Calculated properties

Q: What does Vashishta (force field) give for WZ InP (-1.6% uniaxial strain along [1-100])?
A: The wavenumber of the lowest-lying optical phonon at the Brillouin zone centre (negative if imaginary) is 75.45 cm⁻¹.